Within ωB97M-V/SMD//B3LYP-D4 with 12 explicit outer waters, the aqueous equilibrium [Cu(C10H12N2O8)]²⁻ + H2O ⇌ [Cu(C10H12N2O8)(OH)]³⁻ + H⁺ (ligand, in any protonation state: ethylenediaminetetraacetate) (remark: this method missed its lab check; the method's mean absolute error on like measurements is 1.6 log units) is found to have an acid dissociation constant (pKa) at 25 °C of 9.8 and a standard reaction Gibbs energy at 25 °C of 55.7 kJ/mol.
Within DFT (r2SCAN), the 11 O atoms (those within 4 Å of the defect) at an O vacancy (charge +2; the missing O was bonded to 3 In; nearest metals In at 2.0 Å, In at 2.1 Å, In at 2.2 Å, In at 3.4 Å and In at 3.6 Å) in In2O3 in the amorphous state (remark: not checked against measurements; a learned potential made the glass; without the cell's charged background, about 0.2 eV higher per unit of positive charge) is found to have a mean O 1s ΔBE (initial state, same atoms, defective minus defect-free) of 0.15 eV.